Formula; Symmetry; Functional; Remark; Energy of mixing from PdCoO2 and PdCuO2 in the R-3m structure [meV/atom]
Pd4Co3CuO8; R-3m; r²SCAN; doubtful: the reference from which the result counts may be unsound; -9.132